formula, system, theory, mean bond length from Y to the ligand's carbonyl O [Å], mean bond length from Y to hydroxide [Å], mean bond length from Y to water [Å], number of hydrogen bonds donated to the outer waters, number of hydrogen bonds accepted from the outer waters
aqueous [Y(C5H7O2)(OH)(H2O)5]⁺, "square antiprismatic, singlet, ligand bound by 2 carbonyl O; ligand, in any protonation state: acetylacetonate", B3LYP-D4/C-PCM with 12 explicit outer waters, 2.354, 2.272, 2.464, 9, 7